Simulation summary

With r2SCAN+rVV10, we obtain for NaSr4 (P63/mmc) a ρ of 2.34 g cm⁻³ and a cohesive energy E_c of 1.75 eV/atom.

With r2SCAN, we obtain for SrCuZnH (P4/nmm) a ρ of 4.80 g cm⁻³, a cohesive energy E_c of 2.64 eV/atom and a N(E_F) of 0.345 per eV per atom.

With r2SCAN+rVV10, we obtain for SrSn2Se3 (P-3m1) a ρ of 5.48 g cm⁻³ and a cohesive energy E_c of 3.87 eV/atom.

Calculations on zirconium monochloride (R-3m) with vdW-DF3-opt2 yield a ρ of 4.73 g cm⁻³, a formation energy with respect to competing phases of -29 meV per atom and a N(E_F) of 0.27 per eV per atom.

With r2SCAN, we obtain for L10 MgIn a ρ of 5.09 g cm⁻³, a formation energy with respect to competing phases of -10 meV per atom, a cohesive energy E_c of 2.19 eV/atom and a N(E_F) of 0.35 per eV per atom.

Calculations on alpha-BiB3O6 (C2) with r2SCAN yield a ρ of 4.93 g cm⁻³, a formation energy with respect to competing phases of 12 meV per atom and a cohesive energy E_c of 6.09 eV/atom. In the lab, it shows a density of 5.01 g/cm³.

With r2SCAN, we obtain for LiSc2O3 (C2/m) a ρ of 3.89 g cm⁻³, a formation energy with respect to competing phases of 56 meV per atom, a cohesive energy E_c of 6.21 eV/atom and a N(E_F) of 0.33 per eV per atom.

Calculations on BeAuAlO3 (R3m) with r2SCAN yield a ρ of 8.05 g cm⁻³, a formation energy with respect to competing phases of 35 meV per atom and a cohesive energy E_c of 5.59 eV/atom.

Calculations on K2WSe4 (Pnma) with r2SCAN+rVV10 yield a ρ of 4.45 g cm⁻³, a formation energy with respect to competing phases of -48 meV per atom and a cohesive energy E_c of 3.95 eV/atom.

Calculations on Sc3CdC (Pm-3m) with PBEsol yield a ρ of 4.69 g cm⁻³ and a N(E_F) of 1.19 per eV per atom.

With r2SCAN+rVV10, we obtain for CdGe5Te6 (P3m1) a ρ of 6.08 g cm⁻³, a formation energy with respect to competing phases of 57 meV per atom and a cohesive energy E_c of 3.14 eV/atom.

Calculations on KOCN (Amm2) with PBEsol yield a ρ of 1.74 g cm⁻³.